DFT results

Compound & Space group & System & Functional & Ionisation energy [eV] \\
\hline
Cu2HfSSe2 & C2/m & (001) surface, 19.9 Å film & HISS & 5.29 \\
RuRb$_2$Cl$_4$Br$_2$ & I4/mmm, No. 139 & (100) face, 7.1 Å film & r2SCAN & 6.09 \\